DFT results

r²SCAN predicts that an O atom (bonded to 1 In, 1 Ga and 2 Zn; 3.14 Å from the defect) at an O vacancy (charge 0; the missing O was bonded to 3 In and 1 Zn; nearest metals In at 2.0 Å, Zn at 2.4 Å, In at 2.5 Å, In at 2.5 Å and In at 3.0 Å) in amorphous 1:3:6 indium-gallium-zinc oxide (remark: such values missed their lab check; a learned potential made the glass; it may ionize in a larger cell) has an electric quadrupole coupling constant C_Q of the O-17 nucleus of 2.05 MHz and an asymmetry η_Q of the quadrupole coupling tensor of 0.07.